Simulation summary

1. hexagonal-diamond Ge (P63/mmc), +4.5% shear strain between [0001] and [1-100]: N12 E(ε) − E(0) 5.578 meV atom⁻¹, σ_shear 1.756 GPa
2. ordered Hf0.125Zr0.875 (Immm, #71), +2.4% biaxial strain in the (100) plane, other dimensions held: PET-OMAD-S (machine-learned potential) E(ε) − E(0) 16.54 meV atom⁻¹, direction-averaged in-plane stress σip (positive for tension) 4.806 GPa
3. Cu2ZnGeS2Te2 (C2, #5), -1.2% biaxial strain in the (001) plane: r2SCAN E(ε) − E(0) 2.173 meV atom⁻¹, direction-averaged in-plane stress σip (positive for tension) -1.310 GPa
4. B2PAs (I-42d, #122), -0.8% uniaxial strain along [001]: PET-MAD-S 1.6 (machine-learned potential) E(ε) − E(0) 0.669 meV atom⁻¹, uniaxial tensile stress (negative in compression) -2.078 GPa
5. GaAl2As3 (P3m1), +3.6% biaxial strain in the (0001) plane, other dimensions held: PET-OMat-S+D3(BJ) (machine-learned potential) E(ε) − E(0) 30.33 meV atom⁻¹, direction-averaged in-plane stress σip (positive for tension) 5.449 GPa
6. kesterite CZGeS (I-4, #82), -3% uniaxial strain along [110]: PET-OMat-S (machine-learned potential) E(ε) − E(0) 5.255 meV atom⁻¹, uniaxial tensile stress (negative in compression) -2.939 GPa
7. CaCdNb4O12 (C2/m, #12), -1.5% uniaxial strain along [010]: PET-OMAD-S (machine-learned potential) E(ε) − E(0) 1.561 meV atom⁻¹, uniaxial tensile stress (negative in compression) -2.539 GPa
8. Ga2O3 (gallium sesquioxide) (Pnma, #62), +2.25% uniaxial strain along [100]: PET-OMat-S+D3(BJ) (machine-learned potential) E(ε) − E(0) 4.595 meV atom⁻¹, uniaxial tensile stress (negative in compression) 5.526 GPa